{"formula": "monoclinic InGaZnO4", "sg": "P2/m", "case": "Mg_{Zn}–Sn_{Ga} complex, Ga and Zn ordered in rows, charge +1, atom: Mg with 5 O at 1.94 to 2.22 Å, part of the defect", "xc": "HSE06 ΔSCF on r2SCAN geometries", "remark": "such values missed their lab check, which had only other elements; the frozen core may make Mg's shifts 10 to 20% too large", "Mg 2p core-level binding energy shift relative to substitutional Mg on the Zn site in charge state 0 [eV]": 0.33}
{"formula": "alpha-cristobalite SiO2(101) with 4.9 surface NH2 sites/nm²", "case": "reaction N-H* + HfCl4 → N-HfCl3* + HCl, 1.63 nm² periodic slab, gas held at 10 Pa", "xc": "transition-state theory on r2SCAN+rVV10", "remark": "this method missed its lab check on sticking probabilities; the slab has a lower form; the surface is metastable, as it has a lower form", "log10(net TOF / s⁻¹) at 150 °C, without competing reactions": -1.0, "log10(net TOF / s⁻¹) at 250 °C, without competing reactions": 1.5, "log10(net TOF / s⁻¹) at 350 °C, without competing reactions": 2.5, "log10(net TOF / s⁻¹) at 450 °C, without competing reactions": 2.0}